Calculated properties

With DFT (LDA), we obtain for the Ca$_3$InMg (001) surface in Cmcm (film thickness 8.2 Å) a DOS within ~0.2 eV of E$_F$ of 0.778 states/eV per atom.
Calculations on BeCdSe$_2$ in P$\bar{4}$m2 with DFT-HSE06 yield a theoretical largest E$_g$ near the Fermi energy of 2.503 eV and a theoretical HOMO-LUMO gap of 2.503 eV.
With BEEF-vdW, we obtain for a neutral manganese antisite on the rhodium site ($\mathrm{Mn_{Rh}}$) (next to 6 Ga and 2 Mn) in Ga$_2$MnRh$_3$ in P$\bar{3}$m1 (36-atom simulation cell, with respect to the elemental phases) (remark: doubtful: it includes the strain energy of another functional's geometry) an E$_f$ of 1.29 eV.
Calculations on an aluminum-on-indium substitution ($\mathrm{Al_{In}}$) in Ag$_3$BaIn$_4$ in P4/mmm (Al doping level: 25%) with DFT-r2SCAN yield a DOS within ~0.4 eV of E$_F$ of 0.420 states/eV per atom.